Within DFT-PBEsol, GaB4As4Sb [Imm2] is found to have a volume of 16.0 Å³ per atom.
Hf8CuRuRh2 [I4/mmm, #139] was studied in PET-MAD-S 1.6 (machine-learned potential), where its C44 equals 70.45 GPa, its polycrystalline Poisson's ratio ν (Hill average) equals 0.325, its longitudinal sound velocity vl (polycrystalline) equals 3.860 km/s, its transverse wave speed cT in a polycrystalline solid equals 1.965 km/s and its elastic Debye temperature θD equals 247.3 K.
Within rVV10, Ta2Se [P4/nmm, #129] is found to have an enthalpy of formation of -0.39 eV atom⁻¹.
Within GFN1-xTB (tight binding), ordered In0.5Ga0.25Al0.25As0.25P0.75 [Cm, #8] is found to have a volume of 23.7 Å³ per atom.
GaAl2N3 [Imm2, #44] (at p = 12 GPa) was studied in DFT (r2SCAN) (remark: without LO-TO splitting), where its ω_max(Γ) equals 790 cm-1.
Ta2GaB [P6_3/mmc, #194] was studied in PET-OMat-S (machine-learned potential), where its C44 equals 132.9 GPa, its polycrystalline Poisson's ratio ν (Hill average) equals 0.243, its longitudinal sound velocity vl (polycrystalline) equals 5.012 km/s, its transverse wave speed cT in a polycrystalline solid equals 2.921 km/s and its elastic Debye temperature θD equals 389.6 K.
La2Rh [P-3m1, #164] was studied in vdW-DF, where its basal-plane ρλ equals 15.65 10⁻¹⁶ Ω m² and its bulk resistivity × MFP, c direction equals 15.12 10⁻¹⁶ Ω m².
Within hybrid DFT (HSE06), Sc4YN5 [Immm, #71] is found to have a computed minimum direct band gap of 1.496 eV.